Computed values

SCAN predicts that SiZr₂TiO₈ (Cmm2) (remark: doubtful) has a me* of 1.87 m0. LDA predicts that Al₃BN₂P₂ (P4̄m2) (remark: doubtful: the gap is so narrow that the bands may be inverted) has a me* of 0.36 m0. GGA-PBEsol gives the cesium rubidium gold iodide Cs₃Rb₃Au₄I₂ (C2/m) a me* of 0.50 m0. GGA-PBEsol gives B₃N₂P (I4̄m2) a me* of 0.41 m0.